crystal; symmetry; case; theory; remark; work function [eV]
Fe2 Mn5 (0 0 1) surface; C2/c, #15; d_slab = 9.4 Å; DFT (PBEsol); doubtful; 4.24